Computed values

## DySBr [Pmmn, #59]
r²SCAN results
optical permittivity ε_opt: 4.28

## NaOH·2H2O [Cm, #8]
r²SCAN results
optical permittivity ε_opt: 2.22

## Cs2BeSiS4 [C2, #5]
r²SCAN results
optical permittivity ε_opt: 3.48

## K2NbO3(OH) [Cc, #9]
r²SCAN results
optical permittivity ε_opt: 3.69
lowest Γ-point optical vibrational wavenumber: 37 cm-1
frequency of the highest optical mode at the Γ point (LO–TO splitting included): 3584 cm-1
average frequency of the IR-active modes: 97 cm-1